When I substituting for Se (site 1 of 3) in BaYBSe4 in P21/m (1 in 16) is calculated with optB88-vdW, the total spin moment m_s of the cell is 1 μ_B and the maximum local spin moment is 0.311 μ_B. When Ni substituting for Al in chalcopyrite AgAlS2 in I-42d (1 in 10) is calculated with GGA-PBEsol, the total spin moment m_s of the cell is 3 μ_B and the maximum local spin moment is 1.286 μ_B. We ran r²SCAN on N substituting for O in Mg2HfO4 in Fd-3m (12.5% N) and found that its total spin moment m_s of the cell is 1 μ_B. When a Pb-for-Al substitution (site 5 of 8) in monoclinic ordered AlAs₀.₈₇₅Sb₀.₁₂₅ in Cm, No. 8 (1 of 16 replaced) is calculated with DFT-LDA (remark: doubtful), the total spin moment m_s of the cell is 0.287 μ_B and the maximum local spin moment is 0.056 μ_B. When a Sn-for-Co substitution (6-fold site) in cubic Ti₄Co₇Ge₆ in Im3̄m, No. 229 (1 of 14 replaced) is calculated with r²SCAN (remark: doubtful), the total spin moment m_s of the cell is 18.2 μ_B. When V substituting for Te in TeO3 in R-3c (1 in 8) is calculated with RS-DDH, the total spin moment m_s of the cell is 1 μ_B and the maximum local spin moment is 0.157 μ_B. We ran HSE on S substituting for O (next to 6 Mg) in Mg6MnFeO8 in P4/mmm (1 in 16) and found that its total spin moment m_s of the cell is 2 μ_B and its maximum local spin moment is 4.547 μ_B. We ran WC on a Pb-for-Sc substitution in rhombohedral Sc₃GaO₆ in R3̄, No. 148 (1 of 12 replaced) and found that its total spin moment m_s of the cell is 0.961 μ_B and its maximum local spin moment is 0.214 μ_B.